DFT results

compound & space group & method & reflectivity at 450 nm [%] & reflectivity at 550 nm [%] & reflectivity at 633 nm [%] & reflectivity at 650 nm [%] \\
\hline
Ga$_4$Ir$_2$ScY & Amm2 & DFT (r2SCAN) & 47 & 52 & 58 & 58 \\
AgAuZn & P-6m2 & DFT (r2SCAN) & 74 & 81 & 81 & 80 \\